EAM (force field) run on Co3Pt4Ni (space group I4/mmm) finished: shear modulus (Hill average) = 63.49 GPa, Young's modulus (Hill average) = 174.4 GPa, elastic constant C11 = 296.6 GPa, elastic constant C12 = 199.5 GPa, elastic constant C13 = 207.1 GPa, elastic constant C33 = 253.4 GPa
PET-OMAD-S (machine-learned potential) run on V4Pt5Au intermetallic (space group P4/mmm, #123) finished: shear modulus (Hill average) = 106.7 GPa, Young's modulus (Hill average) = 278.8 GPa, elastic constant C11 = 463.9 GPa, elastic constant C12 = 101.0 GPa, elastic constant C13 = 166.9 GPa, elastic constant C33 = 365.8 GPa
MACE-MPA-0 (machine-learned potential) run on Cs2O8IBr (space group I-4m2, #119) finished: shear modulus (Hill average) = 5.58 GPa, Young's modulus (Hill average) = 14.81 GPa, highest zone-centre vibration of the computed cell = 834.8 cm⁻¹, energy of mixing from CsO4Br and CsO4I in the I41/amd structure = 3.724 meV/atom, Poisson's ratio (Hill average) = 0.328, longitudinal speed of sound in a polycrystal = 2.482 km/s
MACE-MPA-0 (machine-learned potential) run on AcCuTeO6 (space group P312, #149) finished: shear modulus (Hill average) = 39.94 GPa, Young's modulus (Hill average) = 107.0 GPa, elastic constant C11 = 187.0 GPa, elastic constant C12 = 97.94 GPa, elastic constant C13 = 72.87 GPa, elastic constant C33 = 153.8 GPa
r2SCAN+rVV10 run on Mo2Br7Cl (space group Cm) finished: shear modulus (Hill average) = 11.52 GPa, Young's modulus (Hill average) = 29.25 GPa, largest spin moment on one atom = 0.797 μB, energy of mixing from MoBr4 and MoCl4 in the C2/m structure = 0.963 meV/atom, Poisson's ratio (Hill average) = 0.270
PET-OMAD-S+D3(BJ) (machine-learned potential) run on Al2BP2As (space group I-4m2) finished: shear modulus (Hill average) = 47.54 GPa, Young's modulus (Hill average) = 123.2 GPa, elastic constant C11 = 161.7 GPa, elastic constant C12 = 51.09 GPa, elastic constant C13 = 75.69 GPa, elastic constant C33 = 180.9 GPa
optPBE-vdW run on strontium lead tin oxide Sr2PbSnO (space group P4/mmm, #123) finished: shear modulus (Hill average) = 26.41 GPa, Young's modulus (Hill average) = 66.81 GPa, Poisson's ratio (Hill average) = 0.265, longitudinal speed of sound in a polycrystal = 3.609 km/s, transverse speed of sound in a polycrystal = 2.041 km/s, elastic Debye temperature = 225.0 K
PET-OMat-S (machine-learned potential) run on Pt12Si3Ge (space group Cm, #8) finished: shear modulus (Hill average) = 50.93 GPa, Young's modulus (Hill average) = 140.7 GPa, highest zone-centre vibration of the computed cell = 381.6 cm⁻¹, energy of mixing from Pt3Si and Pt3Ge in the C2/m structure = 2.497 meV/atom, Poisson's ratio (Hill average) = 0.381, longitudinal speed of sound in a polycrystal = 3.955 km/s
PET-OMAD-S+D3(BJ) (machine-learned potential) run on Ag2CdSiS4 (space group Pmn21, #31) finished: shear modulus (Hill average) = 16.21 GPa, Young's modulus (Hill average) = 45.05 GPa, Poisson's ratio (Hill average) = 0.390, longitudinal speed of sound in a polycrystal = 4.302 km/s, transverse speed of sound in a polycrystal = 1.830 km/s, elastic Debye temperature = 224.0 K
rev-vdW-DF2 run on hafnium zirconium selenide Hf3ZrSe8 (space group R-3m, #166) finished: shear modulus (Hill average) = 16.41 GPa, Young's modulus (Hill average) = 42.21 GPa, elastic constant C11 = 113.4 GPa, elastic constant C12 = 23.62 GPa, elastic constant C13 = 9.15 GPa, elastic constant C33 = 35.15 GPa
PET-OMat-S (machine-learned potential) run on iron aluminum silicide Fe8Al2Si (space group C2/m, #12) finished: shear modulus (Hill average) = 74.50 GPa, Young's modulus (Hill average) = 190.2 GPa, Poisson's ratio (Hill average) = 0.277, longitudinal speed of sound in a polycrystal = 5.911 km/s, transverse speed of sound in a polycrystal = 3.285 km/s, elastic Debye temperature = 481.7 K
PET-OMat-S (machine-learned potential) run on CdZn3Se3Te (space group P3m1, #156) finished: shear modulus (Hill average) = 19.20 GPa, Young's modulus (Hill average) = 50.61 GPa, elastic constant C11 = 69.31 GPa, elastic constant C12 = 33.07 GPa, elastic constant C13 = 29.93 GPa, elastic constant C33 = 96.75 GPa
MACE-MPA-0 (machine-learned potential) run on Ti5VPd3 intermetallic (space group Fmm2, #42) finished: shear modulus (Hill average) = 46.07 GPa, Young's modulus (Hill average) = 125.2 GPa, highest zone-centre vibration of the computed cell = 305.8 cm⁻¹, energy of mixing from Ti2Pd and V2Pd in the I4/mmm structure = 23.57 meV/atom, Poisson's ratio (Hill average) = 0.359, longitudinal speed of sound in a polycrystal = 5.408 km/s
PET-OMat-S (machine-learned potential) run on Hf2MnO3 (space group P-62c) finished: shear modulus (Hill average) = 74.25 GPa, Young's modulus (Hill average) = 195.7 GPa, highest zone-centre vibration of the computed cell = 509.5 cm⁻¹, energy of mixing from HfO and MnO in the P-62m structure = 6.697 meV/atom, Poisson's ratio (Hill average) = 0.318, longitudinal speed of sound in a polycrystal = 5.208 km/s
MACE-MPA-0 (machine-learned potential) run on Ba2AuP (space group R-3m) finished: shear modulus (Hill average) = 9.12 GPa, Young's modulus (Hill average) = 24.26 GPa, elastic constant C11 = 41.16 GPa, elastic constant C12 = 17.39 GPa, elastic constant C13 = 17.80 GPa, elastic constant C33 = 28.44 GPa
DFT-PBEsol run on SnGeSi2O8 (space group Pm, #6) finished: shear modulus (Hill average) = 142.6 GPa, Young's modulus (Hill average) = 358.6 GPa, Poisson's ratio (Hill average) = 0.257